Task: estimate the G0W0@ωB97X-D3(BJ)//ωB97X-D3(BJ) result for gaseous SnF2 (name: tin difluoride).
Answer: E$_{B}$ of occupied level 1 (numbered from the HOMO, degenerate levels grouped) 11.3 eV

Q: What does G0W0@ωB97X-D3(BJ)//ωB97X-D3(BJ) give for gaseous GeF4(PMe3) (name: tetrafluoro(trimethylphosphine)germanium)?
A: The E$_{B}$ of occupied level 1 (numbered from the HOMO, degenerate levels grouped) is 10.7 eV, the E$_{B}$ of occupied level 2 (numbered from the HOMO, degenerate levels grouped) is 13.4 eV, the E$_{B}$ of occupied level 3 (numbered from the HOMO, degenerate levels grouped) is 13.5 eV, the E$_{B}$ of occupied level 4 (numbered from the HOMO, degenerate levels grouped) is 14.1 eV, the E$_{B}$ of occupied level 5 (numbered from the HOMO, degenerate levels grouped) is 14.6 eV and the E$_{B}$ of occupied level 6 (numbered from the HOMO, degenerate levels grouped) is 15.0 eV.

Q: What does G0W0@ωB97X-D3(BJ)//ωB97X-D3(BJ) give for gaseous WHCl5 (name: pentachlorohydridotungsten) (remark: not checked against measurements)?
A: The E$_{B}$ of occupied level 1 (numbered from the HOMO, degenerate levels grouped) is 10.8 eV, the E$_{B}$ of occupied level 2 (numbered from the HOMO, degenerate levels grouped) is 11.6 eV, the E$_{B}$ of occupied level 3 (numbered from the HOMO, degenerate levels grouped) is 12.0 eV, the E$_{B}$ of occupied level 4 (numbered from the HOMO, degenerate levels grouped) is 13.3 eV, the E$_{B}$ of occupied level 5 (numbered from the HOMO, degenerate levels grouped) is 13.5 eV and the E$_{B}$ of occupied level 6 (numbered from the HOMO, degenerate levels grouped) is 14.2 eV.

Task: estimate the G0W0@ωB97X-D3(BJ)//ωB97X-D3(BJ) result for gaseous CoH(CO) (name: carbonylhydridocobalt) (remark: not checked against measurements).
Answer: E$_{B}$ of occupied level 1 (numbered from the HOMO, degenerate levels grouped) 8.7 eV, E$_{B}$ of occupied level 2 (numbered from the HOMO, degenerate levels grouped) 8.8 eV, E$_{B}$ of occupied level 3 (numbered from the HOMO, degenerate levels grouped) 9.3 eV, E$_{B}$ of occupied level 4 (numbered from the HOMO, degenerate levels grouped) 9.8 eV, E$_{B}$ of occupied level 5 (numbered from the HOMO, degenerate levels grouped) 10.3 eV and E$_{B}$ of occupied level 6 (numbered from the HOMO, degenerate levels grouped) 10.8 eV

Q: What does G0W0@ωB97X-D3(BJ)//ωB97X-D3(BJ) give for gaseous MgCpBr (name: bromo(cyclopentadienyl)magnesium)?
A: The E$_{B}$ of occupied level 1 (numbered from the HOMO, degenerate levels grouped) is 9.3 eV.

Task: estimate the G0W0@ωB97X-D3(BJ)//ωB97X-D3(BJ) result for gaseous Ge(SiH3)3 (name: tris(silyl)germanium) (remark: not checked against measurements).
Answer: E$_{B}$ of occupied level 1 (numbered from the HOMO, degenerate levels grouped) 7.8 eV, E$_{B}$ of occupied level 2 (numbered from the HOMO, degenerate levels grouped) 9.9 eV, E$_{B}$ of occupied level 3 (numbered from the HOMO, degenerate levels grouped) 10.1 eV, E$_{B}$ of occupied level 4 (numbered from the HOMO, degenerate levels grouped) 12.6 eV, E$_{B}$ of occupied level 5 (numbered from the HOMO, degenerate levels grouped) 12.8 eV and E$_{B}$ of occupied level 6 (numbered from the HOMO, degenerate levels grouped) 15.0 eV

Q: What does G0W0@ωB97X-D3(BJ)//ωB97X-D3(BJ) give for gaseous Si(NMe2)(OMe)2 (name: (dimethylamido)dimethoxosilicon) (remark: not checked against measurements)?
A: The E$_{B}$ of occupied level 1 (numbered from the HOMO, degenerate levels grouped) is 7.5 eV, the E$_{B}$ of occupied level 2 (numbered from the HOMO, degenerate levels grouped) is 8.9 eV, the E$_{B}$ of occupied level 3 (numbered from the HOMO, degenerate levels grouped) is 9.5 eV, the E$_{B}$ of occupied level 4 (numbered from the HOMO, degenerate levels grouped) is 10.8 eV, the E$_{B}$ of occupied level 5 (numbered from the HOMO, degenerate levels grouped) is 11.1 eV and the E$_{B}$ of occupied level 6 (numbered from the HOMO, degenerate levels grouped) is 11.6 eV.

Task: estimate the G0W0@ωB97X-D3(BJ)//ωB97X-D3(BJ) result for gaseous Mo(acac)3 (name: tris(acetylacetonato)molybdenum) (remark: not checked against measurements).
Answer: E$_{B}$ of occupied level 1 (numbered from the HOMO, degenerate levels grouped) 6.6 eV, E$_{B}$ of occupied level 2 (numbered from the HOMO, degenerate levels grouped) 6.9 eV, E$_{B}$ of occupied level 3 (numbered from the HOMO, degenerate levels grouped) 8.4 eV, E$_{B}$ of occupied level 4 (numbered from the HOMO, degenerate levels grouped) 8.7 eV, E$_{B}$ of occupied level 5 (numbered from the HOMO, degenerate levels grouped) 9.5 eV and E$_{B}$ of occupied level 6 (numbered from the HOMO, degenerate levels grouped) 9.9 eV

Task: estimate the G0W0@ωB97X-D3(BJ)//ωB97X-D3(BJ) result for gaseous WCl2 (name: tungsten dichloride) (remark: not checked against measurements; a ground state's spin is unsure).
Answer: E$_{B}$ of occupied level 1 (numbered from the HOMO, degenerate levels grouped) 8.1 eV, E$_{B}$ of occupied level 2 (numbered from the HOMO, degenerate levels grouped) 9.3 eV, E$_{B}$ of occupied level 3 (numbered from the HOMO, degenerate levels grouped) 9.5 eV, E$_{B}$ of occupied level 4 (numbered from the HOMO, degenerate levels grouped) 12.1 eV, E$_{B}$ of occupied level 5 (numbered from the HOMO, degenerate levels grouped) 12.3 eV and E$_{B}$ of occupied level 6 (numbered from the HOMO, degenerate levels grouped) 12.9 eV

Task: estimate the G0W0@ωB97X-D3(BJ)//ωB97X-D3(BJ) result for gaseous TiCl4(CO) (name: carbonyltetrachlorotitanium) (remark: not checked against measurements).
Answer: E$_{B}$ of occupied level 1 (numbered from the HOMO, degenerate levels grouped) 11.7 eV, E$_{B}$ of occupied level 2 (numbered from the HOMO, degenerate levels grouped) 11.9 eV, E$_{B}$ of occupied level 3 (numbered from the HOMO, degenerate levels grouped) 12.8 eV, E$_{B}$ of occupied level 4 (numbered from the HOMO, degenerate levels grouped) 13.1 eV, E$_{B}$ of occupied level 5 (numbered from the HOMO, degenerate levels grouped) 13.4 eV and E$_{B}$ of occupied level 6 (numbered from the HOMO, degenerate levels grouped) 13.8 eV

Q: What does G0W0@ωB97X-D3(BJ)//ωB97X-D3(BJ) give for gaseous Pt(OH)(Me-amd) (name: (N,N'-dimethylacetamidinato)(hydroxo)platinum) (remark: not checked against measurements)?
A: The E$_{B}$ of occupied level 1 (numbered from the HOMO, degenerate levels grouped) is 7.8 eV, the E$_{B}$ of occupied level 2 (numbered from the HOMO, degenerate levels grouped) is 8.1 eV, the E$_{B}$ of occupied level 3 (numbered from the HOMO, degenerate levels grouped) is 8.4 eV, the E$_{B}$ of occupied level 4 (numbered from the HOMO, degenerate levels grouped) is 8.8 eV, the E$_{B}$ of occupied level 5 (numbered from the HOMO, degenerate levels grouped) is 9.7 eV and the E$_{B}$ of occupied level 6 (numbered from the HOMO, degenerate levels grouped) is 10.4 eV.

Task: estimate the G0W0@ωB97X-D3(BJ)//ωB97X-D3(BJ) result for gaseous HOI (name: hypoiodous acid).
Answer: E$_{B}$ of occupied level 1 (numbered from the HOMO, degenerate levels grouped) 9.9 eV, E$_{B}$ of occupied level 2 (numbered from the HOMO, degenerate levels grouped) 10.3 eV, E$_{B}$ of occupied level 3 (numbered from the HOMO, degenerate levels grouped) 13.4 eV, E$_{B}$ of occupied level 4 (numbered from the HOMO, degenerate levels grouped) 13.9 eV and E$_{B}$ of occupied level 5 (numbered from the HOMO, degenerate levels grouped) 17.0 eV

Task: estimate the G0W0@ωB97X-D3(BJ)//ωB97X-D3(BJ) result for gaseous HCOOMe (name: methyl formate).
Answer: E$_{B}$ of occupied level 1 (numbered from the HOMO, degenerate levels grouped) 11.3 eV, E$_{B}$ of occupied level 2 (numbered from the HOMO, degenerate levels grouped) 11.8 eV, E$_{B}$ of occupied level 3 (numbered from the HOMO, degenerate levels grouped) 13.5 eV, E$_{B}$ of occupied level 4 (numbered from the HOMO, degenerate levels grouped) 14.5 eV, E$_{B}$ of occupied level 5 (numbered from the HOMO, degenerate levels grouped) 15.3 eV and E$_{B}$ of occupied level 6 (numbered from the HOMO, degenerate levels grouped) 16.7 eV

Task: estimate the G0W0@ωB97X-D3(BJ)//ωB97X-D3(BJ) result for gaseous Ta(NtBu)H (name: (tert-butylimido)hydridotantalum) (remark: not checked against measurements; a ground state's spin is unsure; spin-contaminated; lacks the spin-orbit correction).
Answer: E$_{B}$ of occupied level 1 (numbered from the HOMO, degenerate levels grouped) 6.8 eV, E$_{B}$ of occupied level 2 (numbered from the HOMO, degenerate levels grouped) 9.6 eV, E$_{B}$ of occupied level 3 (numbered from the HOMO, degenerate levels grouped) 11.1 eV, E$_{B}$ of occupied level 4 (numbered from the HOMO, degenerate levels grouped) 12.2 eV, E$_{B}$ of occupied level 5 (numbered from the HOMO, degenerate levels grouped) 12.5 eV and E$_{B}$ of occupied level 6 (numbered from the HOMO, degenerate levels grouped) 13.1 eV

Task: estimate the G0W0@ωB97X-D3(BJ)//ωB97X-D3(BJ) result for gaseous MoOCl4 (name: tetrachlorooxomolybdenum) (remark: not checked against measurements).
Answer: E$_{B}$ of occupied level 1 (numbered from the HOMO, degenerate levels grouped) 11.0 eV, E$_{B}$ of occupied level 2 (numbered from the HOMO, degenerate levels grouped) 11.8 eV, E$_{B}$ of occupied level 3 (numbered from the HOMO, degenerate levels grouped) 12.3 eV, E$_{B}$ of occupied level 4 (numbered from the HOMO, degenerate levels grouped) 12.9 eV, E$_{B}$ of occupied level 5 (numbered from the HOMO, degenerate levels grouped) 13.4 eV and E$_{B}$ of occupied level 6 (numbered from the HOMO, degenerate levels grouped) 14.4 eV

Q: What does G0W0@ωB97X-D3(BJ)//ωB97X-D3(BJ) give for gaseous VO2(OH) (name: hydroxodioxovanadium) (remark: not checked against measurements)?
A: The E$_{B}$ of occupied level 1 (numbered from the HOMO, degenerate levels grouped) is 11.4 eV, the E$_{B}$ of occupied level 2 (numbered from the HOMO, degenerate levels grouped) is 12.2 eV, the E$_{B}$ of occupied level 3 (numbered from the HOMO, degenerate levels grouped) is 12.5 eV, the E$_{B}$ of occupied level 4 (numbered from the HOMO, degenerate levels grouped) is 13.1 eV, the E$_{B}$ of occupied level 5 (numbered from the HOMO, degenerate levels grouped) is 13.5 eV and the E$_{B}$ of occupied level 6 (numbered from the HOMO, degenerate levels grouped) is 14.0 eV.

Q: What does G0W0@ωB97X-D3(BJ)//ωB97X-D3(BJ) give for gaseous MoF4 (name: molybdenum tetrafluoride) (remark: not checked against measurements)?
A: The E$_{B}$ of occupied level 1 (numbered from the HOMO, degenerate levels grouped) is 10.1 eV, the E$_{B}$ of occupied level 2 (numbered from the HOMO, degenerate levels grouped) is 15.2 eV, the E$_{B}$ of occupied level 3 (numbered from the HOMO, degenerate levels grouped) is 15.6 eV, the E$_{B}$ of occupied level 4 (numbered from the HOMO, degenerate levels grouped) is 15.9 eV, the E$_{B}$ of occupied level 5 (numbered from the HOMO, degenerate levels grouped) is 16.4 eV and the E$_{B}$ of occupied level 6 (numbered from the HOMO, degenerate levels grouped) is 16.5 eV.

Task: estimate the G0W0@ωB97X-D3(BJ)//ωB97X-D3(BJ) result for gaseous InCl3(CO) (name: carbonyltrichloroindium).
Answer: E$_{B}$ of occupied level 1 (numbered from the HOMO, degenerate levels grouped) 11.8 eV

Q: What does G0W0@ωB97X-D3(BJ)//ωB97X-D3(BJ) give for gaseous In(O)Me (name: methyloxoindium)?
A: The E$_{B}$ of occupied level 1 (numbered from the HOMO, degenerate levels grouped) is 9.0 eV.

Q: What does G0W0@ωB97X-D3(BJ)//ωB97X-D3(BJ) give for gaseous ZnEt2(NH3) (name: amminediethylzinc)?
A: The E$_{B}$ of occupied level 1 (numbered from the HOMO, degenerate levels grouped) is 8.1 eV.

Task: estimate the G0W0@ωB97X-D3(BJ)//ωB97X-D3(BJ) result for gaseous ZnMe(hfac) (name: (hexafluoroacetylacetonato)(methyl)zinc).
Answer: E$_{B}$ of occupied level 1 (numbered from the HOMO, degenerate levels grouped) 10.2 eV

Q: What does G0W0@ωB97X-D3(BJ)//ωB97X-D3(BJ) give for gaseous VO(OMe)3 (name: trimethoxooxovanadium) (remark: not checked against measurements)?
A: The E$_{B}$ of occupied level 1 (numbered from the HOMO, degenerate levels grouped) is 10.2 eV, the E$_{B}$ of occupied level 2 (numbered from the HOMO, degenerate levels grouped) is 10.8 eV, the E$_{B}$ of occupied level 3 (numbered from the HOMO, degenerate levels grouped) is 11.3 eV, the E$_{B}$ of occupied level 4 (numbered from the HOMO, degenerate levels grouped) is 11.9 eV, the E$_{B}$ of occupied level 5 (numbered from the HOMO, degenerate levels grouped) is 12.5 eV and the E$_{B}$ of occupied level 6 (numbered from the HOMO, degenerate levels grouped) is 13.3 eV.

Task: estimate the G0W0@ωB97X-D3(BJ)//ωB97X-D3(BJ) result for gaseous TiCl(NH2)2 (name: diamidochlorotitanium) (remark: not checked against measurements).
Answer: E$_{B}$ of occupied level 1 (numbered from the HOMO, degenerate levels grouped) 7.7 eV, E$_{B}$ of occupied level 2 (numbered from the HOMO, degenerate levels grouped) 10.1 eV, E$_{B}$ of occupied level 3 (numbered from the HOMO, degenerate levels grouped) 10.2 eV, E$_{B}$ of occupied level 4 (numbered from the HOMO, degenerate levels grouped) 11.4 eV, E$_{B}$ of occupied level 5 (numbered from the HOMO, degenerate levels grouped) 12.2 eV and E$_{B}$ of occupied level 6 (numbered from the HOMO, degenerate levels grouped) 13.2 eV

Task: estimate the G0W0@ωB97X-D3(BJ)//ωB97X-D3(BJ) result for gaseous RuOCl4 (name: tetrachlorooxoruthenium) (remark: not checked against measurements).
Answer: E$_{B}$ of occupied level 1 (numbered from the HOMO, degenerate levels grouped) 10.9 eV, E$_{B}$ of occupied level 2 (numbered from the HOMO, degenerate levels grouped) 11.1 eV, E$_{B}$ of occupied level 3 (numbered from the HOMO, degenerate levels grouped) 11.6 eV, E$_{B}$ of occupied level 4 (numbered from the HOMO, degenerate levels grouped) 11.7 eV, E$_{B}$ of occupied level 5 (numbered from the HOMO, degenerate levels grouped) 12.2 eV and E$_{B}$ of occupied level 6 (numbered from the HOMO, degenerate levels grouped) 13.1 eV

Task: estimate the G0W0@ωB97X-D3(BJ)//ωB97X-D3(BJ) result for gaseous GeH2(C2H4) (name: (ethylene)dihydridogermanium).
Answer: E$_{B}$ of occupied level 1 (numbered from the HOMO, degenerate levels grouped) 8.3 eV, E$_{B}$ of occupied level 2 (numbered from the HOMO, degenerate levels grouped) 11.1 eV, E$_{B}$ of occupied level 3 (numbered from the HOMO, degenerate levels grouped) 11.4 eV, E$_{B}$ of occupied level 4 (numbered from the HOMO, degenerate levels grouped) 13.8 eV, E$_{B}$ of occupied level 5 (numbered from the HOMO, degenerate levels grouped) 15.4 eV and E$_{B}$ of occupied level 6 (numbered from the HOMO, degenerate levels grouped) 16.7 eV

Q: What does G0W0@ωB97X-D3(BJ)//ωB97X-D3(BJ) give for gaseous OsO2Cl2 (name: dichlorodioxoosmium) (remark: not checked against measurements)?
A: The E$_{B}$ of occupied level 1 (numbered from the HOMO, degenerate levels grouped) is 9.9 eV, the E$_{B}$ of occupied level 2 (numbered from the HOMO, degenerate levels grouped) is 11.9 eV, the E$_{B}$ of occupied level 3 (numbered from the HOMO, degenerate levels grouped) is 12.2 eV, the E$_{B}$ of occupied level 4 (numbered from the HOMO, degenerate levels grouped) is 12.6 eV, the E$_{B}$ of occupied level 5 (numbered from the HOMO, degenerate levels grouped) is 13.4 eV and the E$_{B}$ of occupied level 6 (numbered from the HOMO, degenerate levels grouped) is 13.5 eV.

Task: estimate the G0W0@ωB97X-D3(BJ)//ωB97X-D3(BJ) result for gaseous BMe2(CH2tBu) (name: dimethyl(neopentyl)borane).
Answer: E$_{B}$ of occupied level 1 (numbered from the HOMO, degenerate levels grouped) 10.4 eV, E$_{B}$ of occupied level 2 (numbered from the HOMO, degenerate levels grouped) 10.8 eV, E$_{B}$ of occupied level 3 (numbered from the HOMO, degenerate levels grouped) 11.6 eV, E$_{B}$ of occupied level 4 (numbered from the HOMO, degenerate levels grouped) 12.2 eV, E$_{B}$ of occupied level 5 (numbered from the HOMO, degenerate levels grouped) 12.9 eV and E$_{B}$ of occupied level 6 (numbered from the HOMO, degenerate levels grouped) 13.5 eV

Task: estimate the G0W0@ωB97X-D3(BJ)//ωB97X-D3(BJ) result for gaseous Mo(vinyl)F5 (name: pentafluoro(vinyl)molybdenum) (remark: not checked against measurements).
Answer: E$_{B}$ of occupied level 1 (numbered from the HOMO, degenerate levels grouped) 11.4 eV, E$_{B}$ of occupied level 2 (numbered from the HOMO, degenerate levels grouped) 12.0 eV, E$_{B}$ of occupied level 3 (numbered from the HOMO, degenerate levels grouped) 14.3 eV, E$_{B}$ of occupied level 4 (numbered from the HOMO, degenerate levels grouped) 14.6 eV, E$_{B}$ of occupied level 5 (numbered from the HOMO, degenerate levels grouped) 14.7 eV and E$_{B}$ of occupied level 6 (numbered from the HOMO, degenerate levels grouped) 15.2 eV

Task: estimate the G0W0@ωB97X-D3(BJ)//ωB97X-D3(BJ) result for gaseous Fe(allyl)2 (name: bis(allyl)iron) (remark: not checked against measurements).
Answer: E$_{B}$ of occupied level 1 (numbered from the HOMO, degenerate levels grouped) 7.0 eV, E$_{B}$ of occupied level 2 (numbered from the HOMO, degenerate levels grouped) 7.2 eV, E$_{B}$ of occupied level 3 (numbered from the HOMO, degenerate levels grouped) 7.9 eV, E$_{B}$ of occupied level 4 (numbered from the HOMO, degenerate levels grouped) 8.3 eV, E$_{B}$ of occupied level 5 (numbered from the HOMO, degenerate levels grouped) 8.6 eV and E$_{B}$ of occupied level 6 (numbered from the HOMO, degenerate levels grouped) 8.6 eV

Task: estimate the G0W0@ωB97X-D3(BJ)//ωB97X-D3(BJ) result for gaseous Fe(CO)3(py) (name: tricarbonyl(pyridine)iron) (remark: not checked against measurements).
Answer: E$_{B}$ of occupied level 1 (numbered from the HOMO, degenerate levels grouped) 6.5 eV, E$_{B}$ of occupied level 2 (numbered from the HOMO, degenerate levels grouped) 6.8 eV, E$_{B}$ of occupied level 3 (numbered from the HOMO, degenerate levels grouped) 7.2 eV, E$_{B}$ of occupied level 4 (numbered from the HOMO, degenerate levels grouped) 7.7 eV, E$_{B}$ of occupied level 5 (numbered from the HOMO, degenerate levels grouped) 8.2 eV and E$_{B}$ of occupied level 6 (numbered from the HOMO, degenerate levels grouped) 10.6 eV

Task: estimate the G0W0@ωB97X-D3(BJ)//ωB97X-D3(BJ) result for gaseous V(NMe2)3 (name: tris(dimethylamido)vanadium) (remark: not checked against measurements).
Answer: E$_{B}$ of occupied level 1 (numbered from the HOMO, degenerate levels grouped) 7.2 eV, E$_{B}$ of occupied level 2 (numbered from the HOMO, degenerate levels grouped) 7.5 eV, E$_{B}$ of occupied level 3 (numbered from the HOMO, degenerate levels grouped) 7.5 eV, E$_{B}$ of occupied level 4 (numbered from the HOMO, degenerate levels grouped) 7.8 eV, E$_{B}$ of occupied level 5 (numbered from the HOMO, degenerate levels grouped) 7.9 eV and E$_{B}$ of occupied level 6 (numbered from the HOMO, degenerate levels grouped) 8.1 eV

Task: estimate the G0W0@ωB97X-D3(BJ)//ωB97X-D3(BJ) result for gaseous Hf(SMe)4 (name: tetrakis(methanethiolato)hafnium) (remark: not checked against measurements).
Answer: E$_{B}$ of occupied level 1 (numbered from the HOMO, degenerate levels grouped) 9.0 eV, E$_{B}$ of occupied level 2 (numbered from the HOMO, degenerate levels grouped) 9.4 eV, E$_{B}$ of occupied level 3 (numbered from the HOMO, degenerate levels grouped) 10.1 eV, E$_{B}$ of occupied level 4 (numbered from the HOMO, degenerate levels grouped) 10.4 eV, E$_{B}$ of occupied level 5 (numbered from the HOMO, degenerate levels grouped) 12.7 eV and E$_{B}$ of occupied level 6 (numbered from the HOMO, degenerate levels grouped) 15.1 eV